{"compound": "amorphous InGaZnO4 of low density (5.53 g/cm³)", "system": "O atom (neighbours Ga at 1.94 Å (which has 4 O), Zn at 2.04 Å (4 O), In at 2.26 Å (4 O), In at 2.32 Å (6 O); 2.91 Å from the defect) at an O vacancy holding one H (charge +1; as H on metal; the missing O was bonded to 2 In and 1 Zn; nearest metals In at 1.9 Å, In at 2.0 Å, In at 3.2 Å, Zn at 3.4 Å and In at 3.4 Å)", "method": "HSE06 ΔSCF on r²SCAN geometries", "remark": "not checked against measurements; a learned potential made the glass; includes a lasting rearrangement of the glass; without the cell's charged background, about 0.2 eV higher per unit of positive charge", "ΔE_B(O 1s) with respect to the pristine-film O average [eV]": -0.23}